* the reaction CH3CH(CH3)OH* → CH3CH(CH3)O* + H* on Ir(111) precovered with 1.9 (Cp) per nm², 1.61 nm² cell: rev-vdW-DF2 (remark: the layer has a lower arrangement that the search missed) transition-state O–H bond length for the bond being broken 1.44 Å, magnitude of the imaginary vibrational wavenumber at the saddle point, slab kept rigid 907 cm^-1, transition-state net Bader charge of the adsorbate -0.25 e, change in forward activation energy on including zero-point energy -0.18 eV
* the reaction H2O* → OH* + H* on Ru(0001) precovered with 5.9 C2H5 per nm², 1.02 nm² cell: rev-vdW-DF2 transition-state O–H bond length for the bond being broken 1.41 Å, magnitude of the imaginary vibrational wavenumber at the saddle point, slab kept rigid 1096 cm^-1, transition-state net Bader charge of the adsorbate -0.36 e, change in forward activation energy on including zero-point energy -0.16 eV